First-principles data

- Ga6AlAsSb6 (R3m, No. 160), neutral Sb vacancy (site 1 of 6), 42-atom cell, chemical potentials of the pure elements: WC (remark: doubtful: it includes the strain energy of another functional's geometry) defect formation energy 2.5 eV
- Hg4N2ICl (P63/mmc): PBEsol elastic Debye temperature 140.3 K
- PtAg3 (Pm-3m, No. 221), Ni substitutional on Ag, substituted fraction x = 1/24: r2SCAN substitution energy 0.7 eV
- HfTaNb2S8 (C2/m), sheet, 2 layers: LDA calculated band gap 0.0 eV
- potassium hexafluoroiridate(V) (R-3m, No. 166), (11-20)-oriented surface, thickness t = 3.8 Å: PBEsol work function 6.7 eV
- TiWPt2Si4 (P4/mmm), neutral Ti-on-Pt antisite (next to 2 Pt, 8 Si and 4 W), 32-atom cell: HSE06 density of states within about 0.4 eV of the Fermi level 0.397 states/eV per atom
- MgZnSn2As4 (I-4), In substituting for Mg, 1 in 5: LDA (remark: doubtful: it includes the strain energy of another functional's geometry) substitution energy 1.0 eV
- Ir3Ni4 (I4/mmm, No. 139): PBEsol lattice constant a 2.653 Å, lattice constant c 23.98 Å, density 15.96 g/cm³, mean distance to the nearest neighbour 2.501 Å, mean distance from Ni to its 12 nearest neighbours 2.555 Å